orthorhombic InBAlAs3 (space group Imm2), neutral aluminum interstitial, 30-atom cell by DFT-PBEsol => max. displacement of host atoms 1.387 Å